- Si, complex of an interstitial oxygen atom and a substitutional zinc dopant, charge -1, spin 1/2, about Cs symmetry, nucleus: Si with 4 Si at 2.35 to 2.36 Å, 7.27 Å from the atom with the most spin: PBEsol on HSE06 geometries (remark: the isotropic part lacks core polarization) ²⁹Si Fermi contact term -29.7 MHz, axial component b of the ²⁹Si hyperfine tensor (A∥ = a + 2b) -3.10 MHz
- InGaZnO<sub>4</sub> in a low-density amorphous state at 5.24 g/cm³, In atom (bonded to 5 O; 3.08 Å from the defect) at interstitial H (charge -1; as H on metal; nearest metals Zn at 1.8 Å, In at 1.9 Å, In at 2.8 Å, Ga at 2.8 Å and In at 3.1 Å): r²SCAN (remark: such values missed their lab check, which had only other elements; a learned potential made the glass; usually not the lowest form at this charge) QCC C_Q for In-115 -227 MHz, quadrupolar asymmetry parameter η<sub>Q</sub> 0.49
- interstitial Al in amorphous ZrO<sub>2</sub>, net charge +3, mean of the cells: RPA on r2SCAN's orbitals (remark: not checked against measurements; a learned potential made the glass; a lower path may be missing; from 1 of 3 cells) Δ(migration barrier) vs r2SCAN, 10 Å from the lowest-energy site 0.20 eV
- B2 RuAl, nickel-for-aluminum substitution: RPBE (remark: not checked against measurements) triply degenerate eigenvalue of the elastic dipole tensor (> 0 for dilatation of the crystal) -2.6 eV
- clean alpha-phase MoO<sub>3</sub>(010) substrate after O<sub>2</sub> adsorption, coverage 0.77 × 10¹⁴ cm⁻², molecular state: rev-vdW-DF2//r2SCAN+rVV10 (remark: not checked against measurements) adsorption energy, defined as E(adsorbate/surface) − E(surface) − E(free adsorbate) -0.08 eV
- gas-phase dissociation Sn(tBu) → Sn + tBu: B2GP-PLYP-D3(BJ)//ωB97X-D3(BJ) (remark: not checked against measurements; an atom's spin-orbit lowering may be too small) BDE at 0 K 1.82 eV
- α-quartz SiO<sub>2</sub>(0001) slab at a geminal hydroxyl coverage of 9.7 OH/nm², etch step (*O)SiF3 + H2S(g) → *OH + SiF3(SH)(g) (H2S breaking the last Si-O back bond; once the site has reacted with 1 HF), 1.44 nm² slab model: r2SCAN+rVV10 r(O–H) (newly formed bond, product) 0.98 Å
- TaSi<sub>2</sub> (No. 180), titanium-for-tantalum substitution: PBEsol + defect scattering theory (remark: not checked against measurements) average residual resistivity per at.% over crystal directions, dilute limit 6.17 μΩ cm per at.%